DFT results

Formula  Theory  Remark  Result
TiRu(110)/tantalum nitride (10-10) (P-6m2)  r2SCAN+rVV10  -  work per unit area to separate the interface into two free surfaces 3.66 J/m^2; shortest film–substrate distance 1.95 Å; contact potential -0.76 eV
a-Ga$_{0.6}$Si$_{0.4}$O$_{1.46}$N$_{0.16}$/4H-SiC interface  dielectric-dependent PBE0  a learned potential made the glass  calculated E$_{g}$ (insulator) 5.711 eV
ScPd$_{3}$(100)/monoclinic zirconia(111)  r2SCAN+rVV10  this method failed a lab check: work of separation  work per unit area to separate the interface into two free surfaces 1.70 J/m^2
orthorhombic barium titanate (010)/ruthenium monosilicide (110)  r2SCAN+rVV10  -  work per unit area to separate the interface into two free surfaces 1.77 J/m^2; shortest film–substrate distance 1.66 Å; dipole potential step across the interface -1.44 eV